First-principles data

Calculations on B11 ZrAg (space group P4/nmm, tetragonal) with r²SCAN yield a free-carrier plasma energy without interband screening of 4.18 eV, a smallest principal Drude plasma energy ħω_p of 3.76 eV, an energy of the lowest plasmon mode of 11.31 eV, a −ε_1/ε_2 at 633 nm of 0.17, an opaque-surface solar absorptance α_sol of 39 % and a visible light transmittance of a 10 nm film of 18 %. With r²SCAN, we obtain for Y2InGe (space group P2_1/m, monoclinic) a free-carrier plasma energy without interband screening of 3.26 eV, a smallest principal Drude plasma energy ħω_p of 1.98 eV, an energy of the lowest plasmon mode of 13.58 eV, an opaque-surface solar absorptance α_sol of 53 %, a visible light transmittance of a 10 nm film of 32 % and a spectral extent of optical hyperbolicity of 0.00 eV. With r²SCAN, we obtain for CaRhSn3 (space group I4mm) a free-carrier plasma energy without interband screening of 4.02 eV, a smallest principal Drude plasma energy ħω_p of 3.70 eV, an energy of the lowest plasmon mode of 13.38 eV, a −ε_1/ε_2 at 633 nm of 0.04, an opaque-surface solar absorptance α_sol of 38 % and a visible light transmittance of a 10 nm film of 24 %. With r²SCAN, we obtain for VMnSb (space group F-43m, cubic) a free-carrier plasma energy without interband screening of 3.70 eV, an energy of the lowest plasmon mode of 16.01 eV, an opaque-surface solar absorptance α_sol of 56 %, a visible light transmittance of a 10 nm film of 34 % and an average interband ε₂ between 800 and 2500 nm of 12. Calculations on Ba2Sr2Ga3 (space group C2/m, monoclinic) with r²SCAN yield a free-carrier plasma energy without interband screening of 2.88 eV, a smallest principal Drude plasma energy ħω_p of 1.65 eV, an energy of the lowest plasmon mode of 9.57 eV, a −ε_1/ε_2 at 633 nm of 0.41, an opaque-surface solar absorptance α_sol of 42 % and a visible light transmittance of a 10 nm film of 37 %. Calculations on MgRu2Ge (space group Cmcm) with r²SCAN yield a free-carrier plasma energy without interband screening of 4.73 eV, a smallest principal Drude plasma energy ħω_p of 2.80 eV, an energy of the lowest plasmon mode of 21.17 eV, a −ε_1/ε_2 at 633 nm of 0.16, an opaque-surface solar absorptance α_sol of 39 % and a visible light transmittance of a 10 nm film of 25 %. With r²SCAN, we obtain for SrPdGa11 (space group C2/m, monoclinic) a free-carrier plasma energy without interband screening of 5.75 eV, a smallest principal Drude plasma energy ħω_p of 5.01 eV, an energy of the lowest plasmon mode of 13.43 eV, a −ε_1/ε_2 at 633 nm of 0.82, an opaque-surface solar absorptance α_sol of 22 % and a visible light transmittance of a 10 nm film of 11 %. With r²SCAN, we obtain for Y2Ga3Al (space group Fmmm, orthorhombic) a free-carrier plasma energy without interband screening of 4.33 eV, a smallest principal Drude plasma energy ħω_p of 3.78 eV, an energy of the lowest plasmon mode of 13.97 eV, an opaque-surface solar absorptance α_sol of 50 %, a visible light transmittance of a 10 nm film of 30 % and a spectral extent of optical hyperbolicity of 0.00 eV. Calculations on HfZr2CoCu2Al3 (space group Amm2, orthorhombic) with r²SCAN yield a free-carrier plasma energy without interband screening of 2.71 eV, a smallest principal Drude plasma energy ħω_p of 2.31 eV, an energy of the lowest plasmon mode of 16.22 eV, an opaque-surface solar absorptance α_sol of 45 %, a visible light transmittance of a 10 nm film of 23 % and a spectral extent of optical hyperbolicity of 0.00 eV. Calculations on La3Zn3Al (space group C2/m, monoclinic) with r²SCAN yield a free-carrier plasma energy without interband screening of 1.97 eV, a smallest principal Drude plasma energy ħω_p of 1.81 eV, an energy of the lowest plasmon mode of 11.94 eV, a −ε_1/ε_2 at 633 nm of 0.21, an opaque-surface solar absorptance α_sol of 38 % and a visible light transmittance of a 10 nm film of 22 %. With r²SCAN, we obtain for Ti8Pd3Ag (space group P4/mmm, tetragonal) a free-carrier plasma energy without interband screening of 3.82 eV, a smallest principal Drude plasma energy ħω_p of 2.76 eV, an energy of the lowest plasmon mode of 10.99 eV, a −ε_1/ε_2 at 633 nm of 0.21, an opaque-surface solar absorptance α_sol of 39 % and a visible light transmittance of a 10 nm film of 18 %. Calculations on La6CoZn2 (space group P-62m) with r²SCAN yield a free-carrier plasma energy without interband screening of 2.57 eV, a smallest principal Drude plasma energy ħω_p of 2.13 eV, an energy of the lowest plasmon mode of 10.94 eV, a −ε_1/ε_2 at 633 nm of 0.59, an opaque-surface solar absorptance α_sol of 30 % and a visible light transmittance of a 10 nm film of 22 %. With r²SCAN, we obtain for Sc5Ru6Sn (space group Cmmm, orthorhombic) a free-carrier plasma energy without interband screening of 4.89 eV, a smallest principal Drude plasma energy ħω_p of 4.66 eV, an energy of the lowest plasmon mode of 12.24 eV, an opaque-surface solar absorptance α_sol of 43 %, a visible light transmittance of a 10 nm film of 33 % and a spectral extent of optical hyperbolicity of 0.00 eV. With r²SCAN, we obtain for PtAgAu4 (space group Cmc21) a free-carrier plasma energy without interband screening of 6.59 eV, a smallest principal Drude plasma energy ħω_p of 6.12 eV, an energy of the lowest plasmon mode of 22.45 eV, a −ε_1/ε_2 at 633 nm of 0.73, an opaque-surface solar absorptance α_sol of 30 % and a visible light transmittance of a 10 nm film of 32 %. Calculations on ScPd2Ga2 (space group Pmmn, orthorhombic) with r²SCAN yield a free-carrier plasma energy without interband screening of 4.73 eV, a smallest principal Drude plasma energy ħω_p of 3.75 eV, an energy of the lowest plasmon mode of 12.14 eV, a −ε_1/ε_2 at 633 nm of 0.32, an opaque-surface solar absorptance α_sol of 39 % and a visible light transmittance of a 10 nm film of 32 %. Calculations on Ca4RhN (space group C2/c, monoclinic) with r²SCAN yield a free-carrier plasma energy without interband screening of 2.49 eV, a smallest principal Drude plasma energy ħω_p of 1.92 eV, an energy of the lowest plasmon mode of 9.90 eV, a −ε_1/ε_2 at 633 nm of 0.03, an opaque-surface solar absorptance α_sol of 57 % and a visible light transmittance of a 10 nm film of 51 %. With r²SCAN, we obtain for Ba8Ag2Au3 (space group Cmmm) a free-carrier plasma energy without interband screening of 2.16 eV, an energy of the lowest plasmon mode of 2.63 eV, an energy width of the transparent range above the plasmon of 0.00 eV, a −ε_1/ε_2 at 633 nm of 1.1, an opaque-surface solar absorptance α_sol of 44 % and a visible light transmittance of a 10 nm film of 65 %. Calculations on Sr5In6 (space group P-6m2, hexagonal) with r²SCAN yield a free-carrier plasma energy without interband screening of 2.71 eV, a smallest principal Drude plasma energy ħω_p of 2.63 eV, an energy of the lowest plasmon mode of 10.30 eV, a −ε_1/ε_2 at 633 nm of 0.31, an opaque-surface solar absorptance α_sol of 41 % and a visible light transmittance of a 10 nm film of 30 %. With r²SCAN, we obtain for Sr2MgCu4Si3 (space group P-4m2, tetragonal) a free-carrier plasma energy without interband screening of 4.71 eV, a smallest principal Drude plasma energy ħω_p of 4.54 eV, an energy of the lowest plasmon mode of 13.67 eV, a −ε_1/ε_2 at 633 nm of 0.51, an opaque-surface solar absorptance α_sol of 41 % and a visible light transmittance of a 10 nm film of 43 %. With r²SCAN, we obtain for Ag3Au2Ga3 (space group Cmcm, orthorhombic) a free-carrier plasma energy without interband screening of 5.27 eV, a smallest principal Drude plasma energy ħω_p of 5.08 eV, an energy of the lowest plasmon mode of 11.22 eV, a −ε_1/ε_2 at 633 nm of 0.93, an opaque-surface solar absorptance α_sol of 25 % and a visible light transmittance of a 10 nm film of 21 %. Calculations on ThSb2 (space group P4/nmm, tetragonal) with r²SCAN+rVV10 yield a free-carrier plasma energy without interband screening of 4.53 eV, a smallest principal Drude plasma energy ħω_p of 2.77 eV, an energy of the lowest plasmon mode of 15.25 eV, an opaque-surface solar absorptance α_sol of 48 %, a visible light transmittance of a 10 nm film of 28 % and a spectral extent of optical hyperbolicity of 0.00 eV. With r²SCAN, we obtain for Ca2ZrIr4Ge3 (space group P-4m2, tetragonal) a free-carrier plasma energy without interband screening of 3.00 eV, a smallest principal Drude plasma energy ħω_p of 2.08 eV, an energy of the lowest plasmon mode of 15.76 eV, an opaque-surface solar absorptance α_sol of 51 %, a visible light transmittance of a 10 nm film of 32 % and a spectral extent of optical hyperbolicity of 0.00 eV. With r²SCAN, we obtain for Mg5Rh2Zn5 (space group C2/m, monoclinic) a free-carrier plasma energy without interband screening of 5.40 eV, a smallest principal Drude plasma energy ħω_p of 3.53 eV, an energy of the lowest plasmon mode of 12.86 eV, a −ε_1/ε_2 at 633 nm of 0.14, an opaque-surface solar absorptance α_sol of 34 % and a visible light transmittance of a 10 nm film of 21 %. Calculations on Y5Se5S2 (space group C2/m, monoclinic) with r²SCAN+rVV10 yield a free-carrier plasma energy without interband screening of 2.06 eV, a smallest principal Drude plasma energy ħω_p of 1.03 eV, an energy of the lowest plasmon mode of 17.72 eV, an opaque-surface solar absorptance α_sol of 77 %, a visible light transmittance of a 10 nm film of 86 % and a spectral extent of optical hyperbolicity of 0.49 eV.